DFT results

crystal	space group	case	theory	remark	V/N [Å³/atom]
Li2IrFeO4	R-3m	-	DFT-PBE	doubtful: the run may have ended in a false, metastable or unconverged electronic or spin state	9.4
CoNi2Cu	R3m	+2.4% uniaxial strain along [11-20]	DFT-PBE	-	11.2